DFT-PBEsol gives a (101)-oriented Sr2Ag surface (space group I4/mcm) (7.9 Å thin film) a work function of 2.59 eV.
optB88-vdW gives TiW3N4 (space group Imm2) a density of states within about 0.4 eV of the Fermi level of 0.397 states/eV per atom.
r2SCAN+D3(BJ) gives an atomically thin sheet of CaMgP2Se6 (space group R3) (2-layer) an ionization potential of 6.49 eV.
HSEsol predicts that a (100)-oriented Ba2TaS2Se2 surface (space group I4/mmm) (9.5 Å thin film) has a calculated band gap of 0.00 eV.
DFT (LDA) gives a thin (001)-oriented layer of HfCrP (roughly 8 Å in thickness, outermost Hf sites occupied by Zr) a work function of 4.04 eV.
DFT-PBEsol predicts that Pd6SnSb2 (space group P-62m) has a volume of 16.7 Å³ per atom.
DFT (r2SCAN) gives the (010) surface of AgH3NBr (space group P21/m) (8.9 Å film) an ionization potential of 5.40 eV.
vdW-DF predicts that a (010)-oriented Ca2Pd2Bi surface (space group C2/c) (8.5 Å thin film) has a density of states within about 0.2 eV of the Fermi level of 0.389 states/eV per atom.
hybrid DFT (HSE06) gives AuAgSb (space group F-43m) a density of states within about 0.2 eV of the Fermi level of 0.302 states/eV per atom and a mean Fermi velocity of 10.96 10⁵ m/s.
DFT-PBEsol predicts that F_{O} (site 4 of 8) in LaAlTa2O8 (space group Cm) (6.25% F doping) (remark: doubtful) has a net spin moment of the cell of 0.333 μB and a largest spin moment on one atom of 0.050 μB.
optPBE-vdW gives Vac_{Mg}⁰ in MgRh2NiC (space group P4/mmm) (periodic cell with 30 atoms) a density of states within about 0.4 eV of the Fermi level of 0.617 states/eV per atom.
hybrid DFT (HSE06) gives Br_{Te} (site 3 of 3) in Ag3PTe4 (space group Pmn21) (12.5% Br doping) a calculated gap between filled and empty levels of 0.000 eV.